First-principles data

At the DFT (PBEsol) level, tetragonal Nb5 Se4 (1 0 1) [#87] (6.4 Å film) shows a workfunction of 3.83 eV.

According to DFT (r2SCAN), tetragonal Co1 Si1 Ta4 (1 0 1) [#124] (7.7 Å film) has a workfunction of 4.29 eV.

According to HISS, monoclinic tantalum diarsenide (0 1 0) [#12] (8.4 Å film) (remark: doubtful) has a workfunction of 4.80 eV.

At the DFT (r2SCAN) level, hexagonal Co6 Ge6 Ta1 (10-11) [#191] (11.2 Å film) shows a workfunction of 4.94 eV.

At the DFT (PBEsol) level, hexagonal Mn5 Si1 (10-10) [#189] (11.0 Å film) (remark: doubtful) shows a workfunction of 4.16 eV.

At the hybrid DFT (HSE06) level, tetragonal ordered Hf0.5Ti1.5Cu (1 1 0) [#99] (6.3 Å film) shows a workfunction of 3.94 eV.

According to DFT (PBEsol), a slab cut parallel to the (10-10) plane of Ir3 Mg2 Sb1 (about 8 Å thick (on the ordered crystal's own axes), with Cd for the outermost Mg) has a workfunction of 4.65 eV.

At the DFT (r2SCAN) level, tetragonal Ga1 Re1 Si1 (1 1 0) [#129] (4.5 Å film) shows a workfunction of 4.45 eV.

At the HSE12 level, orthorhombic Ag2 Cu1 Zn3 (0 1 0) [#65] (19.0 Å film) shows a workfunction of 4.60 eV.

At the DFT (r2SCAN) level, hexagonal Ir1 Mg3 Y3 Zn2 (10-10) [#189] (18.5 Å film) shows a workfunction of 3.03 eV.

According to DFT (PBEsol), trigonal Au1 Co2 Cu3 Sn6 (11-20) [#149] (10.6 Å film) has a workfunction of 4.37 eV.

At the DFT (r2SCAN) level, tetragonal Ga4 Ir3 Pt1 (1 1 0) [#123] (10.3 Å film) shows a workfunction of 5.01 eV.

At the TM level, a freestanding sheet of tetragonal Nb3 Se2 [#139] (1 layer) shows a workfunction of 3.95 eV.

According to hybrid DFT (HSE06), tetragonal As1 Ti1 V1 (1 0 1) [#129] (9.5 Å film) has a workfunction of 2.79 eV.

According to DFT (PBEsol), hexagonal Mo1 Pd5 (10-10) [#189] (4.1 Å film) has a workfunction of 5.02 eV.

According to DFT (PBEsol), a (010) film of Ta2NbAsP2 (about 15 Å thick ({10-10} on the underlying hexagonal axes), with W for the outermost Ta) has a workfunction of 4.57 eV.

At the DFT (r2SCAN) level, rhombohedral Ir3 Zn2 (10-11) [#166] (9.4 Å film) shows a workfunction of 4.92 eV.

At the HSE12s level, tetragonal As1 Ni5 Zn2 (1 0 0) [#139] (9.0 Å film) shows a workfunction of 4.50 eV.

According to optB88-vdW, oxygen substituting for nitrogen in a sheet of zirconium nitride chloride (1 in 8) (remark: doubtful) has a workfunction of 4.22 eV.

According to hybrid DFT (HSE06), orthorhombic Cu5 Zn6 (0 1 0) [#71] (9.4 Å film) has a workfunction of 4.16 eV.

According to r2SCAN+SOC, orthorhombic Ir1 La4 Ru1 (0 1 0) [#65] (14.2 Å film) has a workfunction of 2.67 eV.

At the DFT (r2SCAN) level, a slab cut parallel to the (010) plane of Al2 Ga1 Rh1 Sc3 Sn2 (about 12 Å thick ({10-10} on the underlying hexagonal axes)) shows a workfunction of 3.75 eV.

At the DFT (PBEsol) level, orthorhombic Co1 Ni1 Si1 (1 1 0) [#62] (7.3 Å film) shows a workfunction of 4.81 eV.

At the DFT (r2SCAN) level, the (100) surface of Ca2LaIr [Pnma] (3.8 Å film) shows a workfunction of 2.64 eV.